| Formula | Symmetry | System | Functional | Remark | Total magnetic moment per atom [μB per atom] |
|---|---|---|---|---|---|
| MnNi2Al3 | - | (110)-cut slab, ca. 8 Å thick, outermost aluminum exchanged for indium | TM | - | 0.45 |
| Fe3CoSn4 | Im-3m | - | OFR2 | not the ground state | 0.32 |
| rhombohedral LiIrF6 | R-3 | (10-10) facet, t_film = 4.5 Å | HISS | - | 0.25 |
| clinopyroxene MnGeO3 | - | - | EV93 | not the ground state | 1.00 |